First-principles data

densified form of amorphous SiO2, one He atom, single-cell bottleneck in a ring containing 6 silicon and 6 oxygen atoms, center-to-nearest-atom distance 1.85 Å in the pristine glass, closest approach 2.13 Å between He and O / r2SCAN+rVV10 (remark: not checked against measurements; the glass is a bond-switching model) / barrier to permeation (highest point of the easiest path through the glass, relative to the free gas): 0.69 eV / barrier to diffusion (highest point of the easiest path through the glass, relative to the lowest site): 0.69 eV / zero-point correction to the barrier to permeation: 0.07 eV